Calculated properties

Within r²SCAN, Sc₂SnO₂ (1 0 1) in No. 139 is found to have an E_surf of 0.77 J/m2. Sc₂RuRh (1 1 1) in No. 225 was studied in r²SCAN+rVV10, where its E_surf equals 2.40 J/m2.